Simulation summary

| Compound | System | Method | Remark | Transition level above valence band of amorphous In2O3 (+4/+2) [eV] |
|---|---|---|---|---|
| substitutional germanium (Ge_In) with additional hydrogen near the a-HfO2/a-In2O3 heterointerface | 3.1 angstroms inside the In2O3 (amorphous) from interface 1 | TASK | one site in one model; the glass itself may hold the carrier; the same calculation in HSE06 missed its lab check | 0.58 |